crystal  space group  system  method  remark  result
ordered CuS$_{0.5}$Se$_{0.5}$  P3m1  +1.5% biaxial strain in the (0001) plane, other dimensions held  LDA  -  density of states within about 0.4 eV of the Fermi level 0.317 states/eV per atom; energy relative to the unstrained cell 5.016 meV/atom; mean in-plane stress, positive in tension 3.255 GPa
BiSbSeTe$_2$  C2/m  +1.6% biaxial strain in the (100) plane, other dimensions held  PET-OMAD-S+D3(BJ) (machine-learned potential)  -  energy relative to the unstrained cell 4.256 meV/atom; mean in-plane stress, positive in tension 1.440 GPa
NbAlPb$_2$O$_6$  P4/mmm  +1% biaxial strain in the (100) plane  PBE  -  calculated smallest direct gap 1.018 eV
Ba$_8$As$_4$OH$_2$  I4/mmm  on the lattice of Ba8Sb4OH2  HSE03  -  calculated smallest direct gap 1.192 eV
ordered Sn$_{0.5}$Ge$_{0.25}$Si$_{0.25}$  Pm  -  LAK  doubtful: it includes the strain energy of another functional's geometry  formation energy 0.1 eV/atom
CdCoO$_3$  C2/c  -  SevenNet-l3i5 (machine-learned potential)  -  bulk modulus 117 GPa
ordered In$_{0.5}$Ga$_{0.5}$P$_{0.75}$As$_{0.25}$  R3m  +1.5% biaxial strain in the (0001) plane  RPBE  -  energy relative to the unstrained cell 4.261 meV/atom; mean in-plane stress, positive in tension 1.763 GPa
Sn$_2$ScKO$_6$  Amm2  at 4 GPa  PET-OMat-S+D3(BJ) (machine-learned potential)  -  volume 13 Å³/atom
Zn$_2$Mg$_6$CN  P4/mmm  +0.8% biaxial strain in the (100) plane  PBE  -  lattice constant c 8.780 Å; density 3.017 g/cm³; mean distance to the nearest neighbour 2.344 Å; shortest distance from N to its first shell of neighbours 2.163 Å; longest distance from N to its first shell of neighbours 2.193 Å; strain normal to the (100) plane -0.547 %
CrMn2GaN  P4/mmm  -1% biaxial strain in the (001) plane  LDA  -  volume 10 Å³/atom
Hf8C3N3  C2/m  +2% biaxial strain in the (001) plane, other dimensions held  PET-OMAD-S (machine-learned potential)  -  energy relative to the unstrained cell 15.84 meV/atom; mean in-plane stress, positive in tension 8.950 GPa
Ge2SnTiO6  P4/mmm  -  SevenNet-0 (machine-learned potential)  -  volume 13 Å³/atom